Relaxed structures from a DFT study of the reaction O-ZnMe* + H2O → O-Zn(OH)* + CH4 (co-reactant's ligand exchange; following O-H* + ZnMe2 → O-ZnMe* + CH4; the grafted Zn is bonded to one O and one OH of the surface) on hydroxylated rutile SnO2(110), with 4.7 terminal OH and 4.7 bridging OH per nm²

They can include metastable forms and reference structures, such as a clean host or a free molecule. Learned potentials proposed many of the starting structures, and made any amorphous part.

A slab (CH28O109Sn48Zn), relaxed in r2SCAN+rVV10 with the first 90 atoms held:
187
Lattice="11.7086 0 0 4.0184 10.9974 0 0 0 30" pbc="T T F"
H 0.828 0.143 6.003
H 3.453 1.976 6.006
H 6.062 3.806 6
H 8.692 5.643 6.003
H 11.317 7.475 6.007
H 13.927 9.304 6.001
O 2.922 1.295 6.444
O 5.537 3.125 6.444
O 8.164 4.962 6.444
O 10.786 6.794 6.445
O 13.402 8.622 6.445
O 4.319 10.459 6.444
H 6.565 1.755 6.693
H 9.187 3.588 6.692
H 11.807 5.422 6.694
H 2.718 7.256 6.695
H 5.341 9.089 6.694
H 7.963 10.921 6.693
O 7.095 1.01 7.107
O 9.716 2.843 7.107
O 12.337 4.676 7.109
O 3.249 6.51 7.108
O 5.871 8.343 7.108
O 8.492 10.176 7.108
O 9.669 0.12 8.24
O 12.29 1.953 8.241
O 3.202 3.786 8.242
O 5.824 5.618 8.24
O 8.445 7.452 8.241
O 11.066 9.284 8.242
Sn 2.659 1.777 8.392
Sn 5.279 3.61 8.392
Sn 7.901 5.443 8.391
Sn 10.522 7.275 8.392
Sn 13.143 9.109 8.392
Sn 4.056 10.942 8.392
Sn 8.5 1.793 8.464
Sn 11.122 3.626 8.466
Sn 2.034 5.459 8.466
Sn 4.655 7.292 8.465
Sn 7.277 9.125 8.466
Sn 9.898 10.958 8.466
O 4.719 1.633 8.638
O 7.339 3.466 8.635
O 9.961 5.299 8.638
O 12.582 7.132 8.638
O 3.494 8.965 8.635
O 6.116 10.798 8.637
O 7.262 0.776 9.745
O 9.883 2.609 9.745
O 12.504 4.442 9.746
O 3.417 6.274 9.746
O 6.038 8.107 9.745
O 8.659 9.94 9.746
O 11.658 0.071 10.449
O 2.571 1.904 10.45
O 5.192 3.738 10.449
O 7.813 5.57 10.449
O 10.434 7.403 10.45
O 13.056 9.236 10.45
Sn 1.314 0.911 11.747
O 5.114 1.058 11.712
Sn 3.936 2.744 11.747
O 7.735 2.891 11.712
Sn 6.556 4.577 11.747
O 10.356 4.724 11.713
Sn 9.178 6.41 11.747
O 12.977 6.557 11.713
Sn 11.799 8.243 11.747
O 3.89 8.39 11.713
Sn 14.42 10.076 11.748
O 6.511 10.223 11.714
Sn 7.173 0.904 11.802
Sn 9.794 2.737 11.802
Sn 12.415 4.57 11.802
Sn 3.328 6.403 11.802
Sn 5.949 8.236 11.802
Sn 8.57 10.069 11.802
O 9.226 0.759 11.857
O 11.847 2.592 11.857
O 2.76 4.425 11.858
O 5.381 6.258 11.858
O 8.002 8.091 11.858
O 10.623 9.924 11.857
O 2.657 1.782 13.054
O 5.278 3.615 13.054
O 7.899 5.448 13.054
O 10.52 7.28 13.054
O 13.141 9.114 13.054
O 4.054 10.947 13.054
O 7.124 0.973 13.847
O 9.746 2.807 13.846
O 12.37 4.642 13.848
O 3.281 6.465 13.848
O 5.904 8.297 13.847
O 8.529 10.132 13.846
O 12.264 1.999 15.044
Sn 11.698 0.017 15.099
O 9.643 0.163 15.051
Sn 2.605 1.845 15.108
Sn 5.229 3.68 15.098
Sn 11.09 3.68 15.15
O 3.173 3.826 15.064
Sn 7.853 5.514 15.098
O 5.797 5.661 15.053
Sn 4.621 7.34 15.147
Sn 10.476 7.348 15.098
O 8.419 7.495 15.058
Sn 7.243 9.175 15.148
Sn 13.099 9.183 15.109
O 11.044 9.327 15.066
Sn 5.845 0.011 15.154
O 4.664 1.695 15.186
Sn 8.469 1.845 15.154
O 7.288 3.529 15.183
O 9.911 5.364 15.181
Sn 13.712 5.511 15.157
O 12.535 7.198 15.19
O 3.446 9.024 15.18
O 6.067 10.856 15.169
O 7.206 0.854 16.444
O 9.83 2.7 16.448
O 8.591 10.023 16.448
O 12.441 4.542 16.452
O 3.36 6.37 16.461
O 5.966 8.199 16.452
O 11.638 0.11 17.141
O 2.511 1.924 17.17
O 5.143 3.797 17.15
O 7.776 5.629 17.153
O 10.413 7.448 17.156
O 13.056 9.281 17.176
O 5.067 1.109 18.263
O 7.686 2.949 18.265
O 10.316 4.789 18.292
O 12.959 6.629 18.349
O 6.461 10.257 18.344
Sn 3.899 2.768 18.42
Sn 6.531 4.607 18.425
Sn 9.153 6.452 18.431
Sn 11.777 8.292 18.431
O 3.844 8.42 18.432
Sn 1.256 0.937 18.486
Sn 7.131 0.965 18.501
Sn 9.75 2.808 18.509
Sn 12.373 4.638 18.507
Sn 3.304 6.437 18.523
Sn 5.912 8.29 18.5
Sn 8.526 10.132 18.507
Sn 14.416 10.15 18.465
O 9.196 0.822 18.606
O 11.824 2.647 18.65
O 2.731 4.436 18.599
O 5.38 6.283 18.637
O 7.995 8.12 18.626
O 10.592 9.954 18.609
O 2.693 1.745 19.812
O 5.304 3.564 19.783
O 7.928 5.41 19.796
O 10.559 7.246 19.8
O 13.056 9.247 19.773
O 4.057 10.927 19.779
H 3.222 1.013 20.236
H 5.832 2.82 20.196
H 8.46 4.661 20.206
H 11.086 6.506 20.213
O 6.863 1.424 20.454
O 9.471 3.286 20.459
O 12.171 5.106 20.475
O 5.855 8.529 20.536
O 8.334 10.613 20.468
O 3.174 6.494 20.557
H 13.45 8.934 20.615
H 2.433 5.923 20.82
H 6.291 0.754 20.859
H 8.934 2.603 20.886
H 11.672 4.413 20.929
H 7.865 9.914 20.943
H 5.76 7.674 20.973
H 3.167 7.725 21.286
Zn 4.741 10.037 21.401
O 14.798 8.682 21.722
H 14.624 8.567 22.661
H 2.263 0.516 22.797
C 5.439 10.856 23.023
H 0.658 0.463 23.519
H 5.787 10.101 23.732

A slab (CH28O109Sn48Zn), relaxed in r2SCAN+rVV10 with the first 90 atoms held:
187
Lattice="11.7086 0 0 4.0184 10.9974 0 0 0 30" pbc="T T F"
H 0.828 0.143 6.003
H 3.453 1.976 6.006
H 6.062 3.806 6
H 8.692 5.643 6.003
H 11.317 7.475 6.007
H 13.927 9.304 6.001
O 2.922 1.295 6.444
O 5.537 3.125 6.444
O 8.164 4.962 6.444
O 10.786 6.794 6.445
O 13.402 8.622 6.445
O 4.319 10.459 6.444
H 6.565 1.755 6.693
H 9.187 3.588 6.692
H 11.807 5.422 6.694
H 2.718 7.256 6.695
H 5.341 9.089 6.694
H 7.963 10.921 6.693
O 7.095 1.01 7.107
O 9.716 2.843 7.107
O 12.337 4.676 7.109
O 3.249 6.51 7.108
O 5.871 8.343 7.108
O 8.492 10.176 7.108
O 9.669 0.12 8.24
O 12.29 1.953 8.241
O 3.202 3.786 8.242
O 5.824 5.618 8.24
O 8.445 7.452 8.241
O 11.066 9.284 8.242
Sn 2.659 1.777 8.392
Sn 5.279 3.61 8.392
Sn 7.901 5.443 8.391
Sn 10.522 7.275 8.392
Sn 13.143 9.109 8.392
Sn 4.056 10.942 8.392
Sn 8.5 1.793 8.464
Sn 11.122 3.626 8.466
Sn 2.034 5.459 8.466
Sn 4.655 7.292 8.465
Sn 7.277 9.125 8.466
Sn 9.898 10.958 8.466
O 4.719 1.633 8.638
O 7.339 3.466 8.635
O 9.961 5.299 8.638
O 12.582 7.132 8.638
O 3.494 8.965 8.635
O 6.116 10.798 8.637
O 7.262 0.776 9.745
O 9.883 2.609 9.745
O 12.504 4.442 9.746
O 3.417 6.274 9.746
O 6.038 8.107 9.745
O 8.659 9.94 9.746
O 11.658 0.071 10.449
O 2.571 1.904 10.45
O 5.192 3.738 10.449
O 7.813 5.57 10.449
O 10.434 7.403 10.45
O 13.056 9.236 10.45
Sn 1.314 0.911 11.747
O 5.114 1.058 11.712
Sn 3.936 2.744 11.747
O 7.735 2.891 11.712
Sn 6.556 4.577 11.747
O 10.356 4.724 11.713
Sn 9.178 6.41 11.747
O 12.977 6.557 11.713
Sn 11.799 8.243 11.747
O 3.89 8.39 11.713
Sn 14.42 10.076 11.748
O 6.511 10.223 11.714
Sn 7.173 0.904 11.802
Sn 9.794 2.737 11.802
Sn 12.415 4.57 11.802
Sn 3.328 6.403 11.802
Sn 5.949 8.236 11.802
Sn 8.57 10.069 11.802
O 9.226 0.759 11.857
O 11.847 2.592 11.857
O 2.76 4.425 11.858
O 5.381 6.258 11.858
O 8.002 8.091 11.858
O 10.623 9.924 11.857
O 2.657 1.782 13.054
O 5.278 3.615 13.054
O 7.899 5.448 13.054
O 10.52 7.28 13.054
O 13.141 9.114 13.054
O 4.054 10.947 13.054
O 7.123 0.97 13.848
O 9.745 2.806 13.846
O 12.367 4.64 13.845
O 3.286 6.465 13.847
O 5.908 8.297 13.849
O 8.529 10.131 13.849
O 9.64 0.165 15.047
O 12.267 1.997 15.05
Sn 11.698 0.016 15.097
Sn 2.607 1.844 15.11
Sn 5.228 3.68 15.1
O 3.175 3.823 15.065
Sn 7.852 5.513 15.097
Sn 13.711 5.51 15.149
O 5.797 5.662 15.062
Sn 10.477 7.347 15.097
O 8.421 7.494 15.057
Sn 7.246 9.174 15.15
Sn 13.101 9.184 15.106
O 11.043 9.329 15.064
Sn 5.845 0.009 15.154
O 4.665 1.693 15.191
Sn 8.464 1.844 15.153
O 7.285 3.529 15.178
Sn 11.088 3.676 15.153
O 9.911 5.363 15.183
O 12.534 7.198 15.186
Sn 4.625 7.346 15.157
O 3.448 9.026 15.165
O 6.07 10.857 15.179
O 9.819 2.691 16.445
O 12.451 4.525 16.445
O 3.363 6.359 16.446
O 7.184 0.872 16.455
O 5.979 8.216 16.464
O 8.589 10.032 16.461
O 11.641 0.103 17.135
O 7.77 5.621 17.148
O 2.534 1.915 17.18
O 5.154 3.767 17.159
O 10.4 7.465 17.152
O 13.057 9.297 17.165
O 7.682 2.947 18.278
O 10.309 4.784 18.266
O 12.937 6.61 18.277
O 3.863 8.442 18.304
O 5.038 1.086 18.384
Sn 3.896 2.782 18.441
Sn 6.527 4.613 18.431
Sn 9.156 6.439 18.418
Sn 11.795 8.285 18.415
Sn 1.246 0.944 18.468
Sn 7.129 0.97 18.513
Sn 9.746 2.801 18.504
Sn 12.373 4.631 18.503
Sn 3.287 6.468 18.5
Sn 5.909 8.294 18.524
Sn 8.554 10.098 18.517
Sn 14.422 10.139 18.476
O 6.504 10.275 18.48
O 9.19 0.8 18.629
O 11.804 2.647 18.599
O 2.744 4.469 18.622
O 5.362 6.276 18.628
O 7.984 8.098 18.624
O 10.633 9.955 18.6
O 2.56 1.911 19.782
O 5.305 3.566 19.802
O 7.934 5.402 19.791
O 10.548 7.26 19.791
O 13.172 9.067 19.808
O 4.063 10.947 19.77
H 5.836 2.825 20.212
H 8.462 4.655 20.202
H 11.075 6.518 20.207
H 13.698 8.333 20.231
O 6.9 1.429 20.473
O 9.498 3.281 20.457
O 12.109 5.105 20.455
O 3.063 6.902 20.467
H 2.728 1.411 20.611
O 5.666 8.421 20.553
O 8.613 10.177 20.573
H 5.129 7.655 20.816
H 6.389 0.724 20.896
H 8.975 2.595 20.896
H 11.555 4.431 20.874
H 2.522 6.222 20.894
H 8.886 9.304 20.882
H 7.381 10.594 21.295
Zn 4.67 9.982 21.396
O 2.522 0.056 21.689
H 2.671 0.182 22.631
H 14.346 9.494 22.846
C 3.657 9.828 23.05
H 15.299 10.795 23.555
H 4.113 9.113 23.738

A slab (CH28O109Sn48Zn), relaxed in r2SCAN+rVV10 with the first 90 atoms held:
187
Lattice="11.7086 0 0 4.0184 10.9974 0 0 0 30" pbc="T T F"
H 0.828 0.143 6.003
H 3.453 1.976 6.006
H 6.062 3.806 6
H 8.692 5.643 6.003
H 11.317 7.475 6.007
H 13.927 9.304 6.001
O 2.922 1.295 6.444
O 5.537 3.125 6.444
O 8.164 4.962 6.444
O 10.786 6.794 6.445
O 13.402 8.622 6.445
O 4.319 10.459 6.444
H 6.565 1.755 6.693
H 9.187 3.588 6.692
H 11.807 5.422 6.694
H 2.718 7.256 6.695
H 5.341 9.089 6.694
H 7.963 10.921 6.693
O 7.095 1.01 7.107
O 9.716 2.843 7.107
O 12.337 4.676 7.109
O 3.249 6.51 7.108
O 5.871 8.343 7.108
O 8.492 10.176 7.108
O 9.669 0.12 8.24
O 12.29 1.953 8.241
O 3.202 3.786 8.242
O 5.824 5.618 8.24
O 8.445 7.452 8.241
O 11.066 9.284 8.242
Sn 2.659 1.777 8.392
Sn 5.279 3.61 8.392
Sn 7.901 5.443 8.391
Sn 10.522 7.275 8.392
Sn 13.143 9.109 8.392
Sn 4.056 10.942 8.392
Sn 8.5 1.793 8.464
Sn 11.122 3.626 8.466
Sn 2.034 5.459 8.466
Sn 4.655 7.292 8.465
Sn 7.277 9.125 8.466
Sn 9.898 10.958 8.466
O 4.719 1.633 8.638
O 7.339 3.466 8.635
O 9.961 5.299 8.638
O 12.582 7.132 8.638
O 3.494 8.965 8.635
O 6.116 10.798 8.637
O 7.262 0.776 9.745
O 9.883 2.609 9.745
O 12.504 4.442 9.746
O 3.417 6.274 9.746
O 6.038 8.107 9.745
O 8.659 9.94 9.746
O 11.658 0.071 10.449
O 2.571 1.904 10.45
O 5.192 3.738 10.449
O 7.813 5.57 10.449
O 10.434 7.403 10.45
O 13.056 9.236 10.45
Sn 1.314 0.911 11.747
O 5.114 1.058 11.712
Sn 3.936 2.744 11.747
O 7.735 2.891 11.712
Sn 6.556 4.577 11.747
O 10.356 4.724 11.713
Sn 9.178 6.41 11.747
O 12.977 6.557 11.713
Sn 11.799 8.243 11.747
O 3.89 8.39 11.713
Sn 14.42 10.076 11.748
O 6.511 10.223 11.714
Sn 7.173 0.904 11.802
Sn 9.794 2.737 11.802
Sn 12.415 4.57 11.802
Sn 3.328 6.403 11.802
Sn 5.949 8.236 11.802
Sn 8.57 10.069 11.802
O 9.226 0.759 11.857
O 11.847 2.592 11.857
O 2.76 4.425 11.858
O 5.381 6.258 11.858
O 8.002 8.091 11.858
O 10.623 9.924 11.857
O 2.657 1.782 13.054
O 5.278 3.615 13.054
O 7.899 5.448 13.054
O 10.52 7.28 13.054
O 13.141 9.114 13.054
O 4.054 10.947 13.054
O 7.122 0.977 13.847
O 9.741 2.81 13.847
O 12.366 4.644 13.847
O 3.281 6.469 13.848
O 5.903 8.302 13.848
O 8.524 10.135 13.847
O 9.641 0.165 15.04
O 12.263 2 15.037
O 8.418 7.496 15.05
Sn 11.696 0.019 15.098
Sn 2.604 1.849 15.108
Sn 5.227 3.682 15.098
O 3.173 3.829 15.056
Sn 7.851 5.517 15.098
O 5.797 5.661 15.051
Sn 10.473 7.351 15.099
Sn 13.097 9.186 15.104
O 11.043 9.33 15.056
Sn 5.844 0.013 15.151
O 4.663 1.697 15.19
Sn 8.467 1.845 15.156
O 7.286 3.531 15.191
Sn 11.087 3.678 15.151
O 9.909 5.365 15.189
Sn 13.709 5.513 15.154
O 12.533 7.199 15.19
Sn 4.622 7.343 15.15
O 3.445 9.027 15.184
Sn 7.242 9.177 15.155
O 6.066 10.86 15.179
O 7.205 0.854 16.448
O 12.447 4.525 16.447
O 9.832 2.688 16.453
O 3.364 6.363 16.456
O 5.977 8.187 16.457
O 8.605 10.018 16.451
O 11.618 0.131 17.138
O 2.507 1.951 17.17
O 5.136 3.803 17.155
O 7.766 5.644 17.154
O 10.394 7.469 17.155
O 13.038 9.304 17.169
O 5.06 1.119 18.265
O 7.685 2.956 18.26
O 10.305 4.787 18.282
O 12.932 6.622 18.27
O 6.466 10.27 18.297
Sn 3.892 2.783 18.432
Sn 6.525 4.619 18.418
Sn 9.15 6.456 18.436
Sn 11.773 8.298 18.427
O 3.855 8.44 18.368
Sn 1.259 0.939 18.472
Sn 7.119 0.98 18.504
Sn 9.749 2.802 18.514
Sn 12.365 4.641 18.5
Sn 3.281 6.463 18.511
Sn 5.911 8.304 18.514
Sn 8.527 10.136 18.507
Sn 14.408 10.147 18.458
O 9.181 0.805 18.647
O 2.732 4.456 18.637
O 7.992 8.125 18.642
O 10.604 9.967 18.646
O 11.823 2.648 18.656
O 5.357 6.291 18.667
O 2.692 1.74 19.811
O 5.308 3.582 19.798
O 7.919 5.404 19.799
O 10.553 7.252 19.792
O 13.161 9.082 19.81
O 4.06 10.929 19.766
H 3.229 1 20.218
H 5.839 2.825 20.198
H 8.456 4.653 20.2
H 11.083 6.514 20.212
H 13.661 8.343 20.241
O 6.848 1.466 20.453
O 9.469 3.289 20.459
O 12.152 5.146 20.456
O 2.955 6.788 20.498
O 5.841 8.629 20.532
O 8.305 10.615 20.462
H 13.962 6.176 20.785
H 6.31 0.787 20.886
H 8.94 2.606 20.895
H 11.67 4.459 20.937
H 7.828 9.903 20.911
H 5.788 7.773 21.048
Zn 4.495 9.839 21.327
H 4.404 6.423 21.473
H 5.728 5.632 21.562
O 5.3 6.435 21.877
C 3.796 9.858 23.119
H 14.472 10.208 23.121
H 3.836 8.857 23.548
H 4.386 10.527 23.748

A slab (CH28O109Sn48Zn), relaxed in r2SCAN+rVV10 with the first 90 atoms held:
187
Lattice="11.7086 0 0 4.0184 10.9974 0 0 0 30" pbc="T T F"
H 0.828 0.143 6.003
H 3.453 1.976 6.006
H 6.062 3.806 6
H 8.692 5.643 6.003
H 11.317 7.475 6.007
H 13.927 9.304 6.001
O 2.922 1.295 6.444
O 5.537 3.125 6.444
O 8.164 4.962 6.444
O 10.786 6.794 6.445
O 13.402 8.622 6.445
O 4.319 10.459 6.444
H 6.565 1.755 6.693
H 9.187 3.588 6.692
H 11.807 5.422 6.694
H 2.718 7.256 6.695
H 5.341 9.089 6.694
H 7.963 10.921 6.693
O 7.095 1.01 7.107
O 9.716 2.843 7.107
O 12.337 4.676 7.109
O 3.249 6.51 7.108
O 5.871 8.343 7.108
O 8.492 10.176 7.108
O 9.669 0.12 8.24
O 12.29 1.953 8.241
O 3.202 3.786 8.242
O 5.824 5.618 8.24
O 8.445 7.452 8.241
O 11.066 9.284 8.242
Sn 2.659 1.777 8.392
Sn 5.279 3.61 8.392
Sn 7.901 5.443 8.391
Sn 10.522 7.275 8.392
Sn 13.143 9.109 8.392
Sn 4.056 10.942 8.392
Sn 8.5 1.793 8.464
Sn 11.122 3.626 8.466
Sn 2.034 5.459 8.466
Sn 4.655 7.292 8.465
Sn 7.277 9.125 8.466
Sn 9.898 10.958 8.466
O 4.719 1.633 8.638
O 7.339 3.466 8.635
O 9.961 5.299 8.638
O 12.582 7.132 8.638
O 3.494 8.965 8.635
O 6.116 10.798 8.637
O 7.262 0.776 9.745
O 9.883 2.609 9.745
O 12.504 4.442 9.746
O 3.417 6.274 9.746
O 6.038 8.107 9.745
O 8.659 9.94 9.746
O 11.658 0.071 10.449
O 2.571 1.904 10.45
O 5.192 3.738 10.449
O 7.813 5.57 10.449
O 10.434 7.403 10.45
O 13.056 9.236 10.45
Sn 1.314 0.911 11.747
O 5.114 1.058 11.712
Sn 3.936 2.744 11.747
O 7.735 2.891 11.712
Sn 6.556 4.577 11.747
O 10.356 4.724 11.713
Sn 9.178 6.41 11.747
O 12.977 6.557 11.713
Sn 11.799 8.243 11.747
O 3.89 8.39 11.713
Sn 14.42 10.076 11.748
O 6.511 10.223 11.714
Sn 7.173 0.904 11.802
Sn 9.794 2.737 11.802
Sn 12.415 4.57 11.802
Sn 3.328 6.403 11.802
Sn 5.949 8.236 11.802
Sn 8.57 10.069 11.802
O 9.226 0.759 11.857
O 11.847 2.592 11.857
O 2.76 4.425 11.858
O 5.381 6.258 11.858
O 8.002 8.091 11.858
O 10.623 9.924 11.857
O 2.657 1.782 13.054
O 5.278 3.615 13.054
O 7.899 5.448 13.054
O 10.52 7.28 13.054
O 13.141 9.114 13.054
O 4.054 10.947 13.054
O 7.124 0.973 13.846
O 9.746 2.806 13.845
O 12.37 4.642 13.848
O 3.282 6.465 13.848
O 5.904 8.297 13.847
O 8.529 10.131 13.845
O 12.264 1.999 15.044
Sn 11.699 0.017 15.098
O 9.643 0.162 15.05
Sn 2.605 1.845 15.108
Sn 5.229 3.68 15.099
O 3.173 3.826 15.063
Sn 7.853 5.514 15.099
O 5.798 5.661 15.053
Sn 4.621 7.34 15.148
Sn 10.476 7.348 15.099
O 8.419 7.495 15.058
Sn 7.243 9.175 15.148
Sn 13.099 9.183 15.109
O 11.045 9.327 15.065
Sn 5.845 0.011 15.154
O 4.664 1.695 15.186
Sn 8.469 1.845 15.154
O 7.288 3.529 15.183
Sn 11.09 3.679 15.15
O 9.911 5.364 15.181
Sn 13.712 5.511 15.158
O 12.535 7.198 15.19
O 3.446 9.024 15.18
O 6.067 10.856 15.169
O 7.206 0.855 16.444
O 9.83 2.699 16.447
O 8.591 10.023 16.448
O 12.441 4.542 16.452
O 3.36 6.37 16.462
O 5.966 8.199 16.453
O 11.638 0.109 17.139
O 2.512 1.924 17.17
O 5.144 3.797 17.151
O 7.775 5.629 17.153
O 10.413 7.448 17.156
O 13.056 9.28 17.176
O 5.067 1.109 18.263
O 7.687 2.949 18.267
O 10.315 4.789 18.29
O 12.96 6.629 18.35
O 6.461 10.257 18.344
Sn 3.899 2.768 18.421
Sn 6.532 4.606 18.426
Sn 9.153 6.451 18.431
Sn 11.777 8.292 18.431
O 3.845 8.42 18.432
Sn 1.256 0.937 18.485
Sn 7.131 0.965 18.501
Sn 9.751 2.807 18.509
Sn 12.373 4.638 18.507
Sn 3.304 6.437 18.525
Sn 5.913 8.29 18.501
Sn 8.526 10.132 18.507
Sn 14.417 10.15 18.464
O 9.196 0.822 18.605
O 11.825 2.646 18.646
O 2.731 4.436 18.601
O 5.38 6.283 18.639
O 7.995 8.12 18.627
O 10.592 9.954 18.608
O 2.692 1.745 19.812
O 5.304 3.564 19.784
O 7.929 5.409 19.797
O 10.559 7.245 19.801
O 13.057 9.247 19.773
O 4.057 10.928 19.776
H 3.219 1.013 20.238
H 5.832 2.819 20.197
H 8.461 4.662 20.207
H 11.086 6.505 20.213
O 6.864 1.423 20.454
O 9.479 3.281 20.461
O 12.164 5.102 20.474
O 5.854 8.531 20.538
O 8.337 10.612 20.468
O 3.176 6.498 20.559
H 13.448 8.934 20.615
H 2.44 5.923 20.826
H 6.291 0.753 20.859
H 8.94 2.6 20.887
H 11.658 4.409 20.922
H 7.871 9.912 20.945
H 5.753 7.676 20.974
H 3.173 7.734 21.295
Zn 4.749 10.043 21.4
O 14.807 8.69 21.727
H 14.633 8.581 22.667
H 2.38 0.378 22.816
C 5.432 10.904 23.006
H 0.731 0.687 23.349
H 5.568 10.188 23.82

A slab (H24O109Sn48Zn), relaxed in r2SCAN+rVV10 with the first 90 atoms held:
182
Lattice="11.7086 0 0 4.0184 10.9974 0 0 0 30" pbc="T T F"
H 0.828 0.143 6.003
H 3.453 1.976 6.006
H 6.062 3.806 6
H 8.692 5.643 6.003
H 11.317 7.475 6.007
H 13.927 9.304 6.001
O 2.922 1.295 6.444
O 5.537 3.125 6.444
O 8.164 4.962 6.444
O 10.786 6.794 6.445
O 13.402 8.622 6.445
O 4.319 10.459 6.444
H 6.565 1.755 6.693
H 9.187 3.588 6.692
H 11.807 5.422 6.694
H 2.718 7.256 6.695
H 5.341 9.089 6.694
H 7.963 10.921 6.693
O 7.095 1.01 7.107
O 9.716 2.843 7.107
O 12.337 4.676 7.109
O 3.249 6.51 7.108
O 5.871 8.343 7.108
O 8.492 10.176 7.108
O 9.669 0.12 8.24
O 12.29 1.953 8.241
O 3.202 3.786 8.242
O 5.824 5.618 8.24
O 8.445 7.452 8.241
O 11.066 9.284 8.242
Sn 2.659 1.777 8.392
Sn 5.279 3.61 8.392
Sn 7.901 5.443 8.391
Sn 10.522 7.275 8.392
Sn 13.143 9.109 8.392
Sn 4.056 10.942 8.392
Sn 8.5 1.793 8.464
Sn 11.122 3.626 8.466
Sn 2.034 5.459 8.466
Sn 4.655 7.292 8.465
Sn 7.277 9.125 8.466
Sn 9.898 10.958 8.466
O 4.719 1.633 8.638
O 7.339 3.466 8.635
O 9.961 5.299 8.638
O 12.582 7.132 8.638
O 3.494 8.965 8.635
O 6.116 10.798 8.637
O 7.262 0.776 9.745
O 9.883 2.609 9.745
O 12.504 4.442 9.746
O 3.417 6.274 9.746
O 6.038 8.107 9.745
O 8.659 9.94 9.746
O 11.658 0.071 10.449
O 2.571 1.904 10.45
O 5.192 3.738 10.449
O 7.813 5.57 10.449
O 10.434 7.403 10.45
O 13.056 9.236 10.45
Sn 1.314 0.911 11.747
O 5.114 1.058 11.712
Sn 3.936 2.744 11.747
O 7.735 2.891 11.712
Sn 6.556 4.577 11.747
O 10.356 4.724 11.713
Sn 9.178 6.41 11.747
O 12.977 6.557 11.713
Sn 11.799 8.243 11.747
O 3.89 8.39 11.713
Sn 14.42 10.076 11.748
O 6.511 10.223 11.714
Sn 7.173 0.904 11.802
Sn 9.794 2.737 11.802
Sn 12.415 4.57 11.802
Sn 3.328 6.403 11.802
Sn 5.949 8.236 11.802
Sn 8.57 10.069 11.802
O 9.226 0.759 11.857
O 11.847 2.592 11.857
O 2.76 4.425 11.858
O 5.381 6.258 11.858
O 8.002 8.091 11.858
O 10.623 9.924 11.857
O 2.657 1.782 13.054
O 5.278 3.615 13.054
O 7.899 5.448 13.054
O 10.52 7.28 13.054
O 13.141 9.114 13.054
O 4.054 10.947 13.054
O 7.119 0.972 13.85
O 9.744 2.809 13.847
O 12.363 4.64 13.846
O 3.28 6.469 13.843
O 5.904 8.305 13.846
O 8.528 10.138 13.851
O 9.643 0.164 15.042
O 12.264 1.997 15.044
O 5.797 5.665 15.047
O 8.421 7.497 15.046
Sn 11.696 0.017 15.099
Sn 2.606 1.848 15.101
Sn 5.228 3.683 15.096
O 3.173 3.827 15.052
Sn 7.852 5.517 15.099
Sn 13.706 5.51 15.147
Sn 4.622 7.345 15.145
Sn 10.474 7.349 15.101
Sn 7.249 9.178 15.148
Sn 13.095 9.187 15.108
O 11.038 9.33 15.062
Sn 5.84 0.012 15.171
O 4.664 1.697 15.184
Sn 8.465 1.844 15.151
O 7.288 3.532 15.188
Sn 11.087 3.677 15.156
O 9.91 5.364 15.187
O 12.532 7.2 15.189
O 3.445 9.027 15.179
O 6.066 10.859 15.188
O 9.833 2.681 16.449
O 12.451 4.527 16.45
O 3.36 6.358 16.44
O 5.986 8.198 16.446
O 7.213 0.85 16.451
O 8.581 10.022 16.475
O 11.627 0.124 17.147
O 5.143 3.796 17.146
O 2.519 1.942 17.162
O 7.766 5.652 17.154
O 10.392 7.473 17.158
O 13.035 9.308 17.172
O 5.061 1.114 18.234
O 7.693 2.95 18.252
O 10.304 4.785 18.264
O 12.937 6.625 18.284
O 3.857 8.445 18.29
Sn 3.902 2.786 18.427
Sn 6.532 4.609 18.422
Sn 9.153 6.456 18.441
Sn 11.776 8.299 18.433
O 6.446 10.252 18.449
Sn 1.257 0.965 18.451
Sn 7.121 0.977 18.506
Sn 9.749 2.802 18.508
Sn 12.363 4.65 18.508
Sn 3.281 6.465 18.489
Sn 5.911 8.26 18.489
Sn 14.415 10.137 18.472
O 11.823 2.655 18.64
O 2.733 4.464 18.644
O 5.353 6.266 18.599
Sn 8.527 10.139 18.55
O 9.191 0.8 18.651
O 7.982 8.13 18.677
O 10.603 9.962 18.651
O 2.687 1.764 19.802
O 5.311 3.569 19.781
O 7.926 5.405 19.787
O 10.56 7.246 19.792
O 13.178 9.073 19.812
O 4.055 10.974 19.789
H 3.258 1.048 20.217
H 5.846 2.819 20.192
H 8.454 4.664 20.208
H 11.089 6.503 20.211
H 13.698 8.331 20.224
O 6.841 1.461 20.448
O 9.491 3.286 20.456
O 12.105 5.118 20.46
O 3.102 6.931 20.46
O 5.613 8.36 20.521
O 8.409 10.767 20.47
H 4.916 7.714 20.746
H 6.234 0.81 20.838
H 8.965 2.607 20.902
H 11.558 4.443 20.887
H 2.627 6.236 20.936
Zn 5.168 10.176 21.105
H 7.941 10.259 21.153
O 6.274 10.619 22.454
H 2.168 0.528 22.758
